Simulation summary

With HSE06, we obtain for F at an interstitial site (F_i) in wurtzite GaN [P63mc, hexagonal] (charge 0, spin 1/2, about Cs symmetry, nucleus: Ga with 1 F at 1.87 Å and 3 N at 1.90 to 1.92 Å, 3.03 Å from the atom with the most spin) (remark: this charge is never the stable one) a ⁶⁹Ga quadrupole coupling constant of 71.6 MHz, a nuclear quadrupole coupling asymmetry η of 0.07, a Voronoi spin population of the atom of 0.000 electrons and a p contribution to the site's PAW-sphere spin magnetisation of -0.001 electrons.